r²SCAN run on TaB₂ (space group P6/mmm, #191), interstitial fluorine (Fᵢ) diffusion, at the highest-energy saddle point for 3D diffusion, F coordinated by 2 B (remark: the real crystal is probably full of vacancies, unlike this ideal one) finished: shortest F-B distance = 1.49 Å, distance of F from the nearest ideal B site = 0.98 Å, length of F's hop = 1.83 Å